Computed values

Formula & System & Functional & Remark & ¹⁷O QCC (C_Q) [MHz] \\
\hline
amorphous InGaZnO4 of low density (4.75 g/cm³) & O atom (bonded to 2 Ga and 1 Zn; 3.45 Å from the defect) at interstitial H (charge -1; as H on metal; nearest metals In at 1.7 Å, Ga at 2.8 Å, Ga at 3.5 Å and Zn at 3.7 Å) & LAK on r2SCAN geometries & such values missed their lab check; a learned potential made the glass; usually not the lowest form at this charge & 4.39 \\